Calculated properties

r2SCAN+rVV10 run on isolated Mo adatom on Ta(110) with 0.25 ML of Mo substituted into the surface layer (remark: the added element's arrangement is assumed) finished: closest Ta separation at the diffusion saddle point (lowest-barrier hop) = 2.41 Å, saddle-point height over the outermost atom of the clean surface, lowest-energy hopping path = 1.82 Å, net atomic charge from Bader analysis at the saddle of the easiest hop = -0.35 e, adatom spin moment magnitude (Hirshfeld) at the lowest-barrier hopping saddle point = 0.99 μB
r2SCAN+rVV10 run on indium-doped AlN, hexagonal BN-like polymorph with planarity enforced, 16.7% cation-site doping, epitaxially strained to the (0001) plane of the wurtzite phase at +3% biaxial strain, single Al40In8N48 SQS finished: mean Bader net atomic charge on aluminum = 2.52 e, mean Bader net atomic charge on indium = 1.65 e, mean Bader net atomic charge on nitrogen = -2.37 e
r2SCAN+rVV10//PBE0-D3(BJ) run on the gas-phase reaction Al(N(CH3)2)2(acac) → Al(N(CH3)2)(CH3N)(acac) + CH3, acac: acetylacetonate (remark: not checked against measurements) finished: heat of reaction, ΔH, at 298 K = 329.6 kJ/mol
PBE0-D3(BJ)/SMD//B3LYP-D4 run on F⁻-induced Ge–Si bond scission in the SiGe model cluster Ge(SiH3)2F-SiH3 in water, 1 M etchant, 3 more waters treated explicitly, associative channel, distinct from the lowest-lying path found (remark: this method missed its lab check; rough, as a constrained structure stands in for a saddle; ωB97M-V's barriers for Ge and SiGe are far above those from measured etch rates) finished: Gibbs energy of activation at 25 °C taken as the largest increase from the reactants or any preceding minimum = 154.6 kJ/mol
HSE06 on r2SCAN+rVV10 geometries run on antipolar orthorhombic (Pbca) HfO2, clamped to the polar phase's (001) plane at +1% biaxial strain, in its own lowest orientation (remark: not checked against measurements) finished: energy above the polar Pca2_1 film = -12.9 meV per formula unit
r2SCAN with half a core hole run on low-density a-InGaZnO4 model with ρ = 5.53 g·cm⁻³, O atom (neighbours Ga at 1.83 Å (which has 4 O), Ga at 1.88 Å (4 O), Zn at 2.07 Å (5 O); 3.77 Å from the defect) at an O vacancy (charge 0; the missing O was bonded to 1 In, 2 Ga and 1 Zn; nearest metals Zn at 1.5 Å, Ga at 1.7 Å, Ga at 2.3 Å, In at 2.4 Å and Ga at 3.7 Å), convolved with a 1 eV broadening function, energies calibrated on the observed peak of ZnO (remark: such values missed their lab check; a learned potential made the glass) finished: O K-edge absorption onset at a cross section of 0.25 Mb = 532.31 eV, intensity-weighted mean energy of the O K-edge absorption (528–548 eV) = 538.73 eV, position of the 1st of 2 absorption peaks at the O K edge = 535.3 eV, O K-edge XAS peak position (peak 2 of 2) = 540.0 eV
PBEsol + spin-orbit coupling + Landauer transport run on asymmetric 33.6° grain boundary (-2 -13 5)/(-3 -3 2) (Σ33) in CsCl-type IrAl (remark: the same calculation in r2SCAN missed its lab check on pure metals' clean boundaries; a lower structure may exist; a form of nearly equal energy has another resistance; may not be converged) finished: ASR (area-specific resistance) = 8.69 fΩ m², mean electron reflectance with the (-2 -13 5) grain as the incident side = 73.1 %, mean electron reflectance with the (-3 -3 2) grain as the incident side = 72.5 %, ballistic Landauer conductance per unit area = 0.08380 ×10¹⁵ S/m²
rev-vdW-DF2 run on bond scission of adsorbed CH2CHCHC that gives CHCHCHC* and H* on nickel (111) finished: carbon-hydrogen distance in the activated complex (bond being broken) = 1.64 Å, magnitude of the imaginary vibrational wavenumber at the saddle point, slab kept rigid = 939 cm⁻¹, net QTAIM charge on the adsorbate in the transition state = -0.76 e, ZPE correction to the forward barrier = -0.16 eV